DFT results

formula & system & theory & remark & ZPE correction to ETS (reference: separated reactants) [eV] \\
\hline
TiN(111), with a full layer of F in the places of the next N & reaction F* + HfCp(NMe2)3 → NMe2* + Hf(C5H5)F(NMe2)2 (HfCp(NMe2)3 = (cyclopentadienyl)tris(dimethylamido)hafnium), 0.93 nm² cell & r2SCAN+rVV10 & a structure isn't fully relaxed; crowded by its periodic images & 0.11 \\
clean W(110) surface & reaction C7H18NSi* + H2O → SiMe3(NEt2) + OH* at a full inhibitor layer of (diethylamino)trimethylsilane (bound by SiMe3(NEt2) → SiC7H18N* + ½ H2; 2.0 per nm²), cell footprint 1.48 nm² & r2SCAN+rVV10 & - & 0.07 \\